Task: estimate the r2SCAN+D3(BJ) result for Te5Se (C2, no. 5).
Answer: ΔH_mix from the P3121 end members Se and Te -2.499 meV/atom

Q: What does PBEsol+D3(BJ) give for TeSe2 (C2) (remark: doubtful: it relaxed to a cell whose proportions differ from the given one's by over 8%)?
A: The ΔH_mix from the P3121 end members Se and Te is -30.07 meV/atom.